Within r²SCAN, N8 Na4 Np1 U3 in R-3m is found to have a μ_Np of 2.57 μB.
Mo1 Nb5 in P4/mmm was studied in r²SCAN, where its formation enthalpy equals -0.04 eV/atom.